Relaxed structures from a DFT study of Li on Sc's site in ScAl7N8 (Cm)

They can include metastable forms and reference structures, such as a clean host or a free molecule. Learned potentials proposed many of the starting structures, and made any amorphous part.

A periodic cell (Al28LiN32Sc3, charge +4), relaxed in r2SCAN with forces of up to 0.24 eV/Å left:
64
Lattice="-5.0116 6.3218 5.4805 5.0116 6.3218 -5.4805 -5.0257 6.3218 -5.484" pbc="T T T"
Al 0.028 11.119 -8.248
N -0.609 9.551 -7.43
Al -2.464 9.534 -7.314
Al -2.429 12.644 -7.295
N -0.515 12.644 -7.271
Al -4.96 9.43 -5.462
N -3.007 9.515 -5.465
Sc -0.012 9.511 -5.498
N 2.05 9.463 -5.467
Sc -5 12.644 -5.478
N -2.927 12.644 -5.472
N -3.006 15.773 -5.465
Al -4.96 15.859 -5.462
Al -0.007 6.322 -5.36
N 1.948 6.322 -5.425
Li 3.93 6.322 -5.418
N -0.655 7.81 -4.496
N -5.564 7.919 -4.547
Al 2.548 7.95 -4.495
N -5.576 10.932 -4.528
Al -2.428 11.133 -4.513
Al -2.428 14.154 -4.513
N -5.575 14.356 -4.528
N -5.564 17.369 -4.546
N -0.542 11.183 -4.408
Al -2.431 8.187 -4.346
Al -4.983 7.847 -2.767
Al -4.969 10.899 -2.801
Al 0.185 10.926 -2.762
Al -4.969 14.389 -2.801
N -3.077 4.715 -2.671
Al 0.039 4.78 -2.708
N 1.934 4.757 -2.718
N -3.077 7.93 -2.671
Al 0.039 7.865 -2.708
N 1.934 7.888 -2.718
N -3.068 11.04 -2.718
N -3.068 14.248 -2.718
Al -7.209 12.644 -2.253
N -0.616 6.322 -1.923
N -5.62 9.415 -1.95
Al -2.418 3.128 -1.772
N -0.497 3.149 -1.812
Al -2.487 6.322 -1.821
Al -7.475 9.433 -1.834
Al -2.417 9.517 -1.772
N -0.497 9.496 -1.812
N -5.379 12.644 -1.835
Al -3.19 12.644 -1.811
N -9.342 12.644 -0.468
Al -4.938 6.322 0.042
N -2.99 6.323 0.035
Sc -5.023 9.455 -0.017
N -2.961 9.503 0.013
Al -2.413 4.698 0.873
Al -2.413 7.947 0.873
Al -2.463 11.017 0.986
N -5.667 11.156 0.985
N -5.553 7.784 1.072
Al -7.443 10.78 1.135
N -2.957 4.733 2.736
N -2.956 7.912 2.736
Al -4.826 8.04 2.718
N -4.861 6.322 3.963

A periodic cell (Al28LiN32Sc3, charge +3, atomic moments summing to 0.6 μB), relaxed in r2SCAN with forces of up to 0.84 eV/Å left:
64
Lattice="-5.0116 6.3218 5.4805 5.0116 6.3218 -5.4805 -5.0257 6.3218 -5.484" pbc="T T T"
Al 0.057 11.063 -8.185
N -0.607 9.495 -7.429
Al -2.479 9.49 -7.348
Al -2.432 12.628 -7.31
N -0.509 12.631 -7.294
Al -4.903 9.569 -5.565
N 2.11 9.403 -5.464
N -3.002 9.532 -5.488
Sc -0.004 9.457 -5.489
Sc -5.02 12.647 -5.468
N -2.946 12.644 -5.499
Al -4.95 15.799 -5.511
N -3.015 15.785 -5.494
N -4.306 7.144 -4.957
Al 2.489 7.846 -4.557
N -5.314 7.843 -4.545
N -0.69 7.755 -4.527
N -5.588 10.914 -4.514
Al -2.419 11.118 -4.544
N -0.542 11.131 -4.508
Al -2.429 14.162 -4.549
N -5.592 14.347 -4.509
N -5.579 17.242 -4.464
Al -2.505 8.102 -4.395
N 1.972 7.867 -2.767
Al -4.943 10.995 -2.763
Al -4.951 14.275 -2.76
N -3.057 4.709 -2.665
Al 0.05 4.765 -2.736
N 1.947 4.751 -2.733
Al 0.031 7.862 -2.748
N -3.058 11.04 -2.745
Al 0.042 11.097 -2.719
N -3.061 14.236 -2.746
Al -4.912 7.882 -2.589
N -3.041 7.942 -2.629
Al -7.362 12.636 -2.226
N -5.63 9.448 -1.97
N -0.612 12.628 -1.961
N -0.585 6.312 -1.931
Al -7.505 9.462 -1.877
Al -2.468 12.636 -1.894
Al -2.405 3.101 -1.791
N -0.498 3.153 -1.846
Al -2.452 6.318 -1.811
Al -2.382 9.528 -1.792
N -0.478 9.469 -1.849
N -5.551 12.629 -1.847
Li -0.67 12.397 -0.155
Al -4.945 6.308 0.045
N -2.985 6.303 0.031
Sc -4.997 9.48 -0.018
N -2.931 9.512 0.003
Al -4.998 12.629 -0.007
N -3.011 12.617 -0.007
Al -2.442 4.673 0.901
Al -2.446 7.944 0.901
N -5.561 7.818 0.974
Al -2.482 11.045 0.961
N -5.655 11.171 0.966
Al -7.418 10.754 1.138
N -3.049 4.725 2.727
N -3.052 7.903 2.734
Al -4.97 7.84 2.769

A periodic cell (Al28LiN32Sc3, charge +4), relaxed in HSE06 with forces of up to 0.24 eV/Å left:
64
Lattice="-5.0116 6.3218 5.4805 5.0116 6.3218 -5.4805 -5.0257 6.3218 -5.484" pbc="T T T"
Al 0.008 11.071 -8.291
N -0.631 9.514 -7.482
Al -2.464 9.515 -7.376
Al -2.456 12.63 -7.281
Al -2.511 15.737 -7.306
N -0.527 12.606 -7.242
Al -4.784 9.697 -5.661
Sc -0.11 9.625 -5.564
N -2.571 6.329 -5.484
N 1.97 9.442 -5.48
N -2.932 9.504 -5.475
N -2.967 12.643 -5.455
N -3.02 15.796 -5.468
Al -0.325 6.271 -5.435
Sc -5.035 12.668 -5.447
Al -4.987 15.893 -5.429
Li -4.374 6.03 -5.102
N -5.602 10.876 -4.574
N -5.602 17.415 -4.563
Al -2.362 7.917 -4.536
N -0.401 7.913 -4.459
Al 1.72 7.851 -4.535
Al -2.458 11.141 -4.472
Al -2.481 14.208 -4.518
N -5.611 14.359 -4.544
N -0.582 11.229 -4.371
Al 0.067 4.841 -2.751
N -3.051 7.889 -2.763
Al 0.192 10.792 -2.818
Al -5.025 10.912 -2.835
Al -5.013 14.327 -2.82
N -3.098 4.713 -2.732
N 1.953 4.764 -2.725
N 1.889 7.86 -2.684
N -3.126 11.019 -2.717
N -3.095 14.229 -2.714
Al -0.02 7.879 -2.598
Al -4.85 7.83 -2.432
N -5.652 9.38 -2.015
N -0.52 3.234 -1.854
N -0.638 6.318 -1.89
Al -7.391 12.639 -1.857
N -5.411 12.609 -1.933
Al -2.481 3.151 -1.823
Al -2.5 6.259 -1.833
Al -2.446 9.511 -1.801
N -0.545 9.499 -1.783
Al -3.297 12.622 -1.792
N -0.914 13.167 -0.566
N -0.528 1.389 0.002
N -3.011 6.295 0.026
Sc -5.033 9.51 -0.041
N -2.985 9.475 -0.005
N -3.297 12.574 0.043
Al -4.94 6.337 0.104
Al -2.455 4.669 0.903
Al -2.445 7.92 0.895
Al -2.454 11.088 0.911
N -5.587 7.832 1.018
Al -7.434 11.004 0.979
N -5.593 11.066 1.035
Al -4.821 8.238 2.58
N -3.014 4.734 2.77
N -3.044 7.88 2.76

A periodic cell (Al28LiN32Sc3, charge +3, net moment 1 μB), relaxed in HSE06 with forces of up to 0.64 eV/Å left:
64
Lattice="-5.0116 6.3218 5.4805 5.0116 6.3218 -5.4805 -5.0257 6.3218 -5.484" pbc="T T T"
Al 0.005 11.065 -8.276
Al -2.491 9.517 -7.367
N -0.642 9.506 -7.448
Al -2.459 12.628 -7.275
Al -2.511 15.748 -7.289
N -0.534 12.604 -7.221
Al -4.865 9.632 -5.652
N -2.665 6.328 -5.484
N 2.001 9.447 -5.475
N -2.975 9.492 -5.468
Sc -0.089 9.597 -5.544
Sc -5.045 12.646 -5.453
N -3.021 15.79 -5.453
Al -0.249 6.277 -5.432
N -2.974 12.639 -5.448
Al -4.992 15.859 -5.407
Al 1.852 7.849 -4.547
Al -2.4 7.897 -4.539
N -0.428 7.898 -4.465
N -5.611 10.867 -4.541
Al -2.484 11.114 -4.481
Al -2.487 14.201 -4.504
N -5.616 14.325 -4.523
N -5.595 17.359 -4.528
N -0.599 11.205 -4.369
Al 0.064 4.853 -2.766
Al 0.166 10.806 -2.797
Al -5.026 10.921 -2.801
Al -5.023 14.319 -2.795
N -3.106 4.726 -2.715
N 1.956 4.78 -2.73
N -3.065 7.899 -2.746
N 1.907 7.869 -2.692
N -3.121 11.02 -2.706
N -3.098 14.24 -2.698
Al -0.011 7.885 -2.624
Al -4.871 7.826 -2.436
N -5.648 9.384 -1.971
N -0.532 3.318 -1.887
N -0.639 6.34 -1.897
N -5.414 12.614 -1.906
Al -2.461 3.179 -1.828
Al -2.504 6.275 -1.827
Al -2.451 9.499 -1.787
N -0.544 9.489 -1.772
Al -3.226 12.628 -1.782
Al -7.4 12.653 -1.836
N -0.462 1.361 -0.083
N -3.018 6.297 0.04
Sc -5.037 9.49 0.023
N -2.985 9.473 0.006
N -3.249 12.578 0.044
Al -4.953 6.33 0.123
Li -9.542 12.297 0.19
Al -2.46 4.68 0.929
Al -2.462 7.922 0.933
Al -2.425 11.085 0.917
Al -7.471 11.043 0.977
N -5.615 11.097 1.016
N -5.6 7.808 1.065
Al -4.909 8.14 2.712
N -3.033 4.741 2.788
N -3.067 7.886 2.774
N -5.524 7.093 4.383

A periodic cell (Al28LiN32Sc3, charge +1, net moment 1 μB), relaxed in HSE06 with forces of up to 0.32 eV/Å left:
64
Lattice="-5.0116 6.3218 5.4805 5.0116 6.3218 -5.4805 -5.0257 6.3218 -5.484" pbc="T T T"
N -0.824 11.946 -9.68
N -0.824 13.345 -9.679
Al 0.044 11.184 -8.12
N -0.61 9.552 -7.487
Al -2.489 9.496 -7.383
Al -2.45 12.646 -7.257
N -0.522 12.646 -7.089
Al -4.853 9.67 -5.66
Al -4.853 15.621 -5.66
N 2.112 9.41 -5.467
N -3.02 9.48 -5.495
Sc 0.01 9.489 -5.509
N -3.02 15.812 -5.495
N -3.015 12.646 -5.447
Al -2.488 7.85 -4.566
Al 2.432 7.771 -4.566
N -0.599 7.839 -4.526
N -5.582 10.88 -4.529
Al -2.442 11.092 -4.519
N -0.561 11.124 -4.473
Al -2.442 14.2 -4.519
N -5.582 14.412 -4.529
Al 0.02 4.783 -2.778
Al 0.02 7.865 -2.779
Al -4.965 11.019 -2.756
Al -4.965 14.273 -2.756
N -3.083 4.742 -2.73
N 1.921 4.777 -2.718
N -3.083 7.906 -2.73
N 1.921 7.871 -2.718
N -3.071 11.044 -2.735
Al 0.032 11.121 -2.697
N -3.071 14.248 -2.735
Al -4.968 7.786 -2.639
N -5.622 9.418 -2.006
N -0.525 3.174 -1.859
N -0.61 6.324 -1.918
Al -7.5 9.474 -1.903
N -0.525 9.474 -1.859
N -5.571 12.646 -1.933
N -0.619 12.646 -1.902
Al -2.442 3.15 -1.837
Al -2.491 6.324 -1.835
Al -2.442 9.498 -1.837
Al -7.486 12.646 -1.847
Al -2.475 12.646 -1.829
Li -9.797 12.644 -0.252
Al -5.118 12.646 -0.053
N -3.225 12.646 -0.069
N -2.959 6.324 0.046
Sc -0.057 6.324 0.035
Sc -5.001 9.481 -0.029
N -2.899 9.559 0.014
N -7.91 12.646 -0.036
Al -4.934 6.324 0.143
Al -2.453 4.678 0.949
Al -2.453 7.97 0.949
Al -7.499 11.12 0.915
Al -2.579 11.199 0.915
N -5.573 7.846 1.007
N -5.611 11.131 0.954
N -3.063 4.737 2.738
N -3.063 7.911 2.738
Al -4.979 7.849 2.783

A periodic cell (Al28LiN32Sc3, net moment 2 μB), relaxed in HSE06 with forces of up to 0.15 eV/Å left:
64
Lattice="-5.0116 6.3218 5.4805 5.0116 6.3218 -5.4805 -5.0257 6.3218 -5.484" pbc="T T T"
Al 0.046 11.093 -8.171
N -0.632 9.511 -7.437
Al -2.528 9.496 -7.333
Al -2.453 12.651 -7.309
N -0.533 12.654 -7.283
Al 0.011 6.328 -5.47
N 1.937 6.326 -5.47
Li 4.935 6.38 -5.516
Al -4.996 9.428 -5.454
N -3.034 9.496 -5.473
Sc -0.012 9.478 -5.482
N 2.061 9.464 -5.479
N -2.969 12.647 -5.484
Al -4.958 15.796 -5.521
N -3.031 15.796 -5.478
Al 2.62 7.881 -4.558
N -0.633 7.806 -4.513
N -5.551 7.928 -4.515
Al -2.523 7.93 -4.516
N -5.597 10.959 -4.505
Al -2.467 11.086 -4.535
N -0.577 11.145 -4.491
Al -2.461 14.196 -4.528
N -5.598 14.35 -4.51
N -5.622 17.244 -4.463
Al -4.994 7.906 -2.767
Al 0.027 7.876 -2.757
N -3.077 4.73 -2.714
Al 0.015 4.759 -2.733
N 1.929 4.765 -2.737
N -3.08 7.925 -2.708
N 1.941 7.885 -2.746
Al -4.988 11.04 -2.738
N -3.074 11.06 -2.722
Al 0.027 11.108 -2.701
N -3.073 14.23 -2.719
Al -4.983 14.255 -2.741
N -0.619 6.324 -1.929
Al -7.517 9.475 -1.868
N -5.635 9.476 -1.936
Al -7.493 12.643 -1.882
N -0.583 12.626 -1.873
Al -2.431 3.149 -1.815
N -0.523 3.165 -1.827
Al -2.503 6.334 -1.839
Al -2.441 9.494 -1.824
N -0.521 9.471 -1.842
Al -2.445 12.639 -1.811
N -5.571 12.653 -1.835
Al -4.979 6.325 0.047
N -3.016 6.326 0.019
Sc -0.011 6.317 0.006
Sc -5.032 9.472 -0.002
N -2.957 9.502 0.003
N -7.887 12.639 -0.002
Al -2.457 4.71 0.938
Al -2.464 7.935 0.941
Al -2.512 11.09 0.923
N -5.591 7.812 1.007
Al -7.503 11.034 0.965
N -5.625 11.158 0.972
N -3.069 4.743 2.744
N -3.069 7.902 2.748
Al -4.988 7.849 2.8

A periodic cell (Al28LiN32Sc3, charge -1, net moment 1 μB), relaxed in HSE06:
64
Lattice="-5.0116 6.3218 5.4805 5.0116 6.3218 -5.4805 -5.0257 6.3218 -5.484" pbc="T T T"
Al 0.008 11.067 -8.257
N -0.629 9.492 -7.41
Al -2.517 9.494 -7.333
Al -2.446 12.644 -7.315
N -0.533 12.644 -7.291
Al -2.517 15.793 -7.333
N -2.863 6.322 -5.483
Al 0.018 6.322 -5.458
N 1.938 6.322 -5.468
Li 4.856 6.322 -5.48
Al -5.004 9.434 -5.454
N -3.04 9.502 -5.473
Sc -0.01 9.479 -5.478
N 2.061 9.467 -5.479
N -2.963 12.644 -5.485
N -3.04 15.785 -5.473
Al -5.004 15.854 -5.454
Al 2.622 7.881 -4.56
N -0.634 7.807 -4.506
Al -2.528 7.932 -4.517
N -5.558 7.953 -4.52
N -5.601 10.97 -4.503
Al -2.466 11.086 -4.531
N -0.58 11.146 -4.485
Al -2.466 14.202 -4.531
N -5.601 14.317 -4.504
N -5.558 17.334 -4.52
Al -5.003 7.899 -2.776
N -3.086 4.724 -2.708
Al 0.022 4.761 -2.745
N 1.939 4.761 -2.743
N -3.086 7.92 -2.708
Al 0.022 7.883 -2.745
N 1.939 7.883 -2.743
Al -4.994 11.037 -2.736
N -3.08 11.056 -2.719
Al 0.016 11.112 -2.687
N -3.08 14.231 -2.719
Al -4.994 14.25 -2.736
N -0.625 6.322 -1.935
N -5.641 9.473 -1.93
Al -7.496 12.644 -1.878
N -0.593 12.644 -1.889
Al -2.438 3.155 -1.819
N -0.525 3.171 -1.832
Al -2.514 6.322 -1.841
Al -2.438 9.488 -1.82
N -0.525 9.472 -1.832
N -5.573 12.644 -1.827
Al -2.447 12.644 -1.809
Al -4.99 6.322 0.036
N -3.027 6.322 0.021
Sc -0.006 6.322 0
Sc -5.021 9.487 0.003
N -2.95 9.499 0.002
Al -2.46 4.712 0.94
Al -2.46 7.932 0.94
Al -2.389 11.085 0.92
N -5.592 7.82 0.995
Al -7.54 11.034 0.963
N -5.645 11.159 0.975
N -3.074 4.743 2.748
N -3.074 7.901 2.748
Al -4.995 7.854 2.793

A periodic cell (Al28LiN32Sc3, charge +2, net moment 2 μB), relaxed in HSE06 with forces of up to 0.36 eV/Å left:
64
Lattice="-5.0116 6.3218 5.4805 5.0116 6.3218 -5.4805 -5.0257 6.3218 -5.484" pbc="T T T"
N -0.778 12.005 -9.73
N -0.778 13.28 -9.73
Al 0.064 11.154 -8.059
N -0.614 9.547 -7.488
Al -2.491 9.486 -7.383
Al -2.467 12.646 -7.243
N -0.533 12.646 -7.114
Al -4.835 9.692 -5.668
Al -4.836 15.602 -5.667
N 2.096 9.416 -5.468
N -3.006 9.479 -5.495
Sc -0.014 9.496 -5.504
N -3.006 15.813 -5.495
N -3.025 12.646 -5.445
Al 2.316 7.806 -4.552
Al -2.472 7.853 -4.568
N -0.577 7.836 -4.519
N -5.586 10.875 -4.527
Al -2.445 11.097 -4.516
N -0.566 11.131 -4.476
Al -2.445 14.195 -4.516
N -5.587 14.418 -4.527
Al 0.012 4.783 -2.764
Al 0.012 7.865 -2.763
Al -4.96 11.024 -2.76
Al -4.96 14.268 -2.759
N -3.088 4.741 -2.735
N 1.926 4.779 -2.713
N -3.088 7.906 -2.735
N 1.926 7.869 -2.713
N -3.069 11.045 -2.731
Al 0.032 11.123 -2.701
N -3.069 14.246 -2.731
Al -4.948 7.815 -2.578
N -5.626 9.423 -2.008
N -0.525 3.174 -1.858
N -0.611 6.324 -1.913
Al -7.503 9.483 -1.902
N -0.525 9.474 -1.857
Al -7.474 12.646 -1.857
N -5.562 12.646 -1.935
N -0.619 12.646 -1.902
Al -2.439 3.142 -1.836
Al -2.488 6.324 -1.834
Al -2.439 9.506 -1.836
Al -2.47 12.646 -1.834
Li -9.727 12.647 -0.315
Al -5.128 12.646 -0.061
N -3.208 12.646 -0.057
N -2.965 6.324 0.038
Sc -0.068 6.325 0.045
Sc -5.025 9.475 -0.023
N -2.916 9.554 0.012
N -7.876 12.646 -0.037
Al -4.935 6.324 0.143
Al -2.457 4.683 0.95
Al -2.458 7.965 0.95
Al -7.484 11.117 0.913
Al -2.694 11.163 0.928
N -5.578 7.839 1.004
N -5.589 11.134 0.961
N -3.064 4.739 2.736
N -3.064 7.909 2.736
Al -4.979 7.847 2.779

A periodic cell (Al28LiN32Sc3, charge +3, net moment 1 μB), relaxed in DD-RSH-CAM with forces of up to 0.19 eV/Å left:
64
Lattice="-5.0116 6.3218 5.4805 5.0116 6.3218 -5.4805 -5.0257 6.3218 -5.484" pbc="T T T"
Al 0.006 11.063 -8.278
N -0.647 9.508 -7.454
Al -2.489 9.521 -7.372
Al -2.456 12.63 -7.276
Al -2.507 15.744 -7.286
N -0.531 12.607 -7.224
Al -4.858 9.628 -5.654
N -2.666 6.324 -5.481
N 1.99 9.447 -5.473
N -2.969 9.499 -5.471
Sc -0.1 9.597 -5.544
N -3.024 15.789 -5.451
Al -0.257 6.279 -5.427
Sc -5.042 12.642 -5.449
N -2.971 12.64 -5.448
Al -4.996 15.861 -5.405
Al 1.842 7.848 -4.543
Al -2.405 7.896 -4.542
N -0.433 7.898 -4.464
N -5.607 10.862 -4.545
Al -2.474 11.119 -4.48
Al -2.479 14.201 -4.504
N -5.619 14.326 -4.525
N -5.603 17.353 -4.523
N -0.591 11.207 -4.364
Al 0.057 4.854 -2.763
Al 0.177 10.799 -2.798
Al -5.026 10.913 -2.805
Al -5.026 14.324 -2.8
N -3.106 4.726 -2.715
N 1.95 4.783 -2.728
N -3.06 7.898 -2.744
N 1.9 7.871 -2.688
N -3.126 11.022 -2.711
N -3.106 14.242 -2.704
Al -0.016 7.882 -2.626
Al -4.862 7.826 -2.433
N -5.646 9.38 -1.97
N -0.53 3.315 -1.887
N -0.639 6.34 -1.893
N -5.419 12.613 -1.907
Al -2.466 3.176 -1.826
Al -2.501 6.272 -1.825
Al -2.451 9.505 -1.789
N -0.544 9.489 -1.774
Al -3.256 12.631 -1.789
Al -7.407 12.652 -1.831
N -0.438 1.36 -0.086
N -3.02 6.295 0.04
Sc -5.041 9.492 0.022
N -2.986 9.476 0.003
N -3.261 12.583 0.039
Al -4.955 6.332 0.128
Li -9.544 12.287 0.202
Al -2.454 4.675 0.923
Al -2.461 7.924 0.925
Al -2.428 11.09 0.915
Al -7.468 11.043 0.977
N -5.617 11.1 1.02
N -5.593 7.811 1.072
Al -4.899 8.137 2.717
N -3.025 4.734 2.783
N -3.058 7.891 2.767
N -5.495 7.101 4.392

A periodic cell (Al28LiN32Sc3, charge +1, net moment 1 μB), relaxed in DD-RSH-CAM with forces of up to 0.32 eV/Å left:
64
Lattice="-5.0116 6.3218 5.4805 5.0116 6.3218 -5.4805 -5.0257 6.3218 -5.484" pbc="T T T"
N -0.834 11.951 -9.663
N -0.834 13.341 -9.662
Al 0.043 11.19 -8.113
N -0.61 9.553 -7.487
Al -2.487 9.497 -7.387
Al -2.449 12.646 -7.258
N -0.521 12.646 -7.083
Al -4.842 9.693 -5.674
Al -4.842 15.599 -5.674
N 2.111 9.409 -5.464
N -3.019 9.485 -5.497
Sc 0.01 9.489 -5.508
N -3.019 15.807 -5.497
N -3.012 12.646 -5.447
Al -2.488 7.847 -4.569
Al 2.431 7.766 -4.561
N -0.602 7.836 -4.528
N -5.579 10.884 -4.532
Al -2.438 11.096 -4.516
N -0.561 11.125 -4.471
Al -2.438 14.196 -4.516
N -5.579 14.408 -4.532
Al 0.016 4.787 -2.783
Al 0.016 7.861 -2.784
Al -4.964 11.016 -2.759
Al -4.964 14.276 -2.759
N -3.085 4.743 -2.73
N 1.915 4.777 -2.717
N -3.085 7.905 -2.73
N 1.915 7.871 -2.716
N -3.071 11.043 -2.734
Al 0.033 11.121 -2.698
N -3.071 14.249 -2.734
Al -4.968 7.78 -2.633
N -5.622 9.416 -2.006
N -0.525 3.178 -1.86
N -0.614 6.324 -1.922
Al -7.499 9.473 -1.906
N -0.526 9.47 -1.86
N -5.569 12.646 -1.933
N -0.62 12.646 -1.906
Al -2.441 3.15 -1.835
Al -2.491 6.324 -1.837
Al -2.441 9.498 -1.835
Al -7.482 12.646 -1.847
Al -2.474 12.646 -1.828
Li -9.804 12.645 -0.247
Al -5.116 12.646 -0.052
N -3.225 12.646 -0.065
N -2.96 6.324 0.044
Sc -0.055 6.324 0.031
Sc -5.002 9.481 -0.028
N -2.9 9.561 0.016
N -7.911 12.646 -0.04
Al -4.938 6.324 0.146
Al -2.449 4.677 0.949
Al -2.449 7.97 0.949
Al -7.5 11.123 0.911
Al -2.58 11.204 0.919
N -5.572 7.844 1.009
N -5.614 11.134 0.952
N -3.062 4.736 2.736
N -3.062 7.912 2.736
Al -4.979 7.848 2.783

A periodic cell (Al28LiN32Sc3, net moment 2 μB), relaxed in DD-RSH-CAM with forces of up to 0.21 eV/Å left:
64
Lattice="-5.0116 6.3218 5.4805 5.0116 6.3218 -5.4805 -5.0257 6.3218 -5.484" pbc="T T T"
Al 0.046 11.089 -8.163
N -0.632 9.511 -7.434
Al -2.526 9.495 -7.333
Al -2.451 12.651 -7.31
N -0.533 12.652 -7.285
Al 0.011 6.328 -5.469
N 1.934 6.325 -5.469
Li 4.927 6.383 -5.518
N -3.034 9.495 -5.473
Sc -0.011 9.478 -5.479
N 2.062 9.465 -5.478
N -2.967 12.647 -5.484
Al -4.958 15.789 -5.522
N -3.033 15.798 -5.477
Al -4.999 9.426 -5.45
Al 2.622 7.883 -4.556
N -0.632 7.805 -4.513
N -5.556 7.931 -4.515
Al -2.518 7.935 -4.512
N -5.599 10.96 -4.503
Al -2.465 11.087 -4.536
N -0.578 11.147 -4.49
Al -2.459 14.195 -4.528
N -5.597 14.348 -4.51
N -5.63 17.235 -4.457
Al -4.996 7.907 -2.773
Al 0.026 7.874 -2.757
N -3.078 4.731 -2.715
Al 0.013 4.76 -2.732
N 1.927 4.764 -2.735
N -3.081 7.927 -2.709
N 1.94 7.886 -2.742
Al -4.987 11.038 -2.74
N -3.074 11.059 -2.723
Al 0.025 11.112 -2.701
N -3.072 14.231 -2.719
Al -4.981 14.258 -2.743
N -0.621 6.325 -1.93
Al -7.516 9.478 -1.87
N -5.636 9.476 -1.938
Al -7.485 12.643 -1.891
N -0.587 12.628 -1.878
Al -2.43 3.148 -1.813
N -0.524 3.165 -1.827
Al -2.503 6.337 -1.841
Al -2.439 9.495 -1.822
N -0.521 9.471 -1.842
Al -2.444 12.638 -1.811
N -5.569 12.654 -1.837
Al -4.981 6.326 0.048
N -3.016 6.328 0.018
Sc -0.01 6.315 0.007
Sc -5.031 9.47 -0.005
N -2.958 9.504 0.003
N -7.876 12.638 -0.003
Al -2.455 4.71 0.936
Al -2.461 7.937 0.94
Al -2.523 11.09 0.925
N -5.592 7.812 1.006
Al -7.495 11.028 0.969
N -5.622 11.157 0.972
N -3.069 4.745 2.742
N -3.068 7.901 2.747
Al -4.989 7.847 2.798

A periodic cell (Al28LiN32Sc3, charge -1, net moment 1 μB), relaxed in DD-RSH-CAM:
64
Lattice="-5.0116 6.3218 5.4805 5.0116 6.3218 -5.4805 -5.0257 6.3218 -5.484" pbc="T T T"
Al 0.007 11.065 -8.259
N -0.63 9.491 -7.411
Al -2.517 9.493 -7.333
Al -2.444 12.644 -7.315
N -0.534 12.644 -7.292
Al -2.517 15.795 -7.333
N -2.848 6.322 -5.484
Al 0.02 6.322 -5.456
N 1.938 6.322 -5.468
Li 4.845 6.322 -5.48
Al -5.007 9.433 -5.452
N -3.041 9.501 -5.471
Sc -0.008 9.479 -5.479
N 2.062 9.468 -5.479
N -2.963 12.644 -5.485
N -3.041 15.786 -5.471
Al -5.007 15.855 -5.452
Al 2.621 7.882 -4.559
N -0.631 7.807 -4.505
Al -2.52 7.938 -4.513
N -5.563 7.957 -4.517
N -5.602 10.97 -4.503
Al -2.465 11.088 -4.531
N -0.581 11.146 -4.486
Al -2.465 14.2 -4.531
N -5.602 14.317 -4.503
N -5.563 17.33 -4.517
Al -5.005 7.9 -2.778
N -3.087 4.724 -2.71
Al 0.022 4.762 -2.744
N 1.938 4.76 -2.739
N -3.087 7.92 -2.71
Al 0.022 7.881 -2.745
N 1.938 7.884 -2.739
Al -4.994 11.035 -2.738
N -3.08 11.054 -2.72
Al 0.015 11.114 -2.688
N -3.08 14.233 -2.72
Al -4.993 14.252 -2.738
N -0.627 6.322 -1.935
N -5.642 9.474 -1.93
Al -7.489 12.644 -1.887
N -0.598 12.644 -1.894
Al -2.437 3.156 -1.819
N -0.526 3.171 -1.832
Al -2.515 6.322 -1.842
Al -2.437 9.488 -1.818
N -0.526 9.473 -1.832
N -5.571 12.644 -1.827
Al -2.449 12.644 -1.81
Al -4.992 6.322 0.037
N -3.027 6.322 0.02
Sc -0.006 6.322 0
Sc -5.02 9.487 0.002
N -2.95 9.498 0.001
Al -2.458 4.711 0.939
Al -2.458 7.933 0.939
Al -2.39 11.084 0.922
N -5.593 7.82 0.995
Al -7.532 11.028 0.967
N -5.642 11.159 0.975
N -3.075 4.744 2.747
N -3.075 7.9 2.747
Al -4.997 7.851 2.792

A periodic cell (Al28LiN32Sc3, charge +2), relaxed in DD-RSH-CAM with forces of up to 0.52 eV/Å left:
64
Lattice="-5.0116 6.3218 5.4805 5.0116 6.3218 -5.4805 -5.0257 6.3218 -5.484" pbc="T T T"
N -0.78 12.007 -9.721
N -0.78 13.276 -9.721
Al 0.066 11.159 -8.049
N -0.613 9.549 -7.488
Al -2.49 9.489 -7.387
Al -2.464 12.646 -7.244
N -0.531 12.646 -7.107
Al -4.827 9.709 -5.678
Al -4.828 15.585 -5.678
N 2.095 9.414 -5.465
N -3.005 9.483 -5.498
Sc -0.015 9.495 -5.502
N -3.005 15.809 -5.498
N -3.021 12.646 -5.447
Al 2.309 7.802 -4.551
Al -2.474 7.851 -4.569
N -0.581 7.834 -4.521
N -5.583 10.879 -4.53
Al -2.442 11.099 -4.514
N -0.566 11.132 -4.473
Al -2.442 14.192 -4.514
N -5.584 14.414 -4.53
Al 0.008 4.785 -2.769
Al 0.008 7.863 -2.768
Al -4.96 11.021 -2.762
Al -4.96 14.271 -2.762
N -3.09 4.742 -2.733
N 1.92 4.781 -2.714
N -3.09 7.905 -2.733
N 1.92 7.867 -2.714
N -3.069 11.045 -2.731
Al 0.034 11.122 -2.702
N -3.069 14.247 -2.731
Al -4.945 7.811 -2.568
N -5.625 9.421 -2.008
N -0.525 3.177 -1.858
N -0.612 6.324 -1.915
Al -7.501 9.481 -1.906
N -0.525 9.471 -1.858
Al -7.471 12.646 -1.858
N -5.562 12.646 -1.936
N -0.62 12.646 -1.908
Al -2.437 3.14 -1.834
Al -2.486 6.324 -1.835
Al -2.437 9.508 -1.834
Al -2.47 12.646 -1.832
Li -9.732 12.647 -0.315
Al -5.13 12.646 -0.06
N -3.212 12.646 -0.054
N -2.966 6.324 0.037
Sc -0.065 6.325 0.043
Sc -5.027 9.475 -0.021
N -2.917 9.556 0.015
N -7.876 12.646 -0.04
Al -4.939 6.324 0.147
Al -2.453 4.682 0.95
Al -2.453 7.966 0.95
Al -7.486 11.119 0.911
Al -2.7 11.168 0.93
N -5.577 7.838 1.007
N -5.593 11.137 0.96
N -3.062 4.737 2.735
N -3.062 7.911 2.735
Al -4.978 7.848 2.779
